compound & symmetry & system & method & result \\
\hline
YPt$_{2}$Sn & P6$_{3}$/mmc & (10$\bar{1}$0) surface plane, 11.7 Å thick layer & DFT (r2SCAN) & density of states within about 0.2 eV of the Fermi level 0.450 states/eV per atom \\
Cs$_{2}$GeCl$_{5}$Br & I4mm & (1 0 0) surface plane, 7.3 Å thick layer & HISS & electron affinity 4.01 eV \\
Pb$_{4}$SnS$_{5}$ & C2/m & (0 1 0) surface plane, 8.3 Å thick layer & N12-SX & ionization potential 4.67 eV \\
Pt$_{5}$Pd$_{7}$ & Cm & neutral Pt vacancy (V$_{Pt}$) (site 1 of 5), supercell size: 36 atoms, chemical potential limit: Pd-rich & PET-MAD-S 1.6 (machine-learned potential) & formation energy 0.95 eV \\
ScZr3N & Pm-3m & neutral Sc vacancy, 35-atom cell & DFT (r2SCAN) & density of states within about 0.4 eV of the Fermi level 0.828 states/eV per atom \\
ordered In$_{0.2}$Ga$_{0.2}$Al$_{0.6}$As & Cm & (0 1 0) surface plane, 8.1 Å thick layer & DFT (r2SCAN) & ionization potential 5.48 eV \\
YRh2Sn & P63/mmc & Sb substituting for Sn, 1 in 8 & DFT (r2SCAN) & substitution energy -0.31 eV \\
Sc$_{4}$CP$_{2}$ & Pbam & (0 1 0) surface plane, 15.5 Å thick layer & r2SCAN+D3(BJ) & surface energy 1.97 J/m² \\